Computed values

FrAgCu₂TeSe (space group C2/m), 2 + 2 superlattice / GGA-PBEsol / calculated band gap: 1.28 eV